Calculated properties

- ordered Ta0.5Nb0.5Ni5 in P-1, no. 2: r2SCAN crystallographic density D_x 10.35 g/cm3, average nearest-neighbour interatomic distance 2.488 angstrom, a-axis length 4.410 angstrom, b 5.657 angstrom, unit-cell edge length c 6.216 angstrom, average distance between Ta and its 12 nearest neighbours 2.551 angstrom
- ZnHg2BiI3 in Pm, no. 6: r2SCAN crystallographic density D_x 6.133 g/cm3, average nearest-neighbour interatomic distance 2.759 angstrom, a-axis length 7.608 angstrom, b 4.899 angstrom, unit-cell edge length c 7.690 angstrom, angle between the a and c axes of the conventional cell 93.79 °
- Ba2CaMgGe2 in Pmc2_1, no. 26: HSE06 crystallographic density D_x 4.320 g/cm3, average nearest-neighbour interatomic distance 3.123 angstrom, a-axis length 4.917 angstrom, b 9.057 angstrom, unit-cell edge length c 8.360 angstrom, average distance between Ca and its 4 nearest neighbours 3.079 angstrom
- MnPd3Au2Ni6 in Pmm2, no. 25: PBEsol crystallographic density D_x 12.00 g/cm3, average nearest-neighbour interatomic distance 2.534 angstrom, a-axis length 2.694 angstrom, b 4.270 angstrom, unit-cell edge length c 13.48 angstrom, average distance between Pd and its 12 nearest neighbours 2.669 angstrom
- MgZnScAs2 in P3m1: r2SCAN crystallographic density D_x 4.766 g/cm3, average nearest-neighbour interatomic distance 2.580 angstrom, average distance between Mg and its 4 nearest neighbours 2.589 angstrom, average distance between Zn and its 4 nearest neighbours 2.585 angstrom
- NbV5CoRh in Pmm2, no. 25: r2SCAN crystallographic density D_x 7.820 g/cm3, average nearest-neighbour interatomic distance 2.418 angstrom, a-axis length 4.741 angstrom, b 4.766 angstrom, unit-cell edge length c 4.788 angstrom, average distance between Nb and its 14 nearest neighbours 2.780 angstrom
- CaCu4SbAs in Cmmm: r2SCAN crystallographic density D_x 6.917 g/cm3, average nearest-neighbour interatomic distance 2.578 angstrom, a-axis length 10.65 angstrom, b 10.98 angstrom, unit-cell edge length c 4.031 angstrom, average distance between Sb and its 6 nearest neighbours 2.616 angstrom
- Pt8ZnIn5Ga2 in Amm2, no. 38: r2SCAN crystallographic density D_x 14.55 g/cm3, average nearest-neighbour interatomic distance 2.706 angstrom, a-axis length 6.790 angstrom, b 6.809 angstrom, unit-cell edge length c 11.55 angstrom, average distance between Zn and its 12 nearest neighbours 2.854 angstrom
- Lu5ScSe4S4 in P1, no. 1: r2SCAN crystallographic density D_x 6.941 g/cm3, average nearest-neighbour interatomic distance 2.698 angstrom, a-axis length 6.637 angstrom, b 7.691 angstrom, unit-cell edge length c 7.784 angstrom, average distance between Sc and its 6 nearest neighbours 2.697 angstrom
- Na2LiMoO3F3 in R3, no. 146: PBEsol crystallographic density D_x 3.401 g/cm3, average nearest-neighbour interatomic distance 1.970 angstrom, a-axis length 5.332 angstrom, unit-cell edge length c 15.10 angstrom, average distance between Na and its 6 nearest neighbours 2.339 angstrom, average distance between Li and its 6 nearest neighbours 2.124 angstrom
- Zr8Zn4In3Ga in Immm, no. 71: PBEsol crystallographic density D_x 7.611 g/cm3, average nearest-neighbour interatomic distance 2.935 angstrom, a-axis length 6.071 angstrom, b 8.203 angstrom, unit-cell edge length c 12.32 angstrom, average distance between In and its 12 nearest neighbours 3.019 angstrom
- ordered NiZr0.875Ti0.125 in I4/mmm, no. 139: r2SCAN crystallographic density D_x 7.462 g/cm3, average nearest-neighbour interatomic distance 2.674 angstrom, a-axis length 6.401 angstrom, unit-cell edge length c 12.56 angstrom, average distance between Ti and its 8 nearest neighbours 2.977 angstrom, average distance between Zr and its 8 nearest neighbours 2.733 angstrom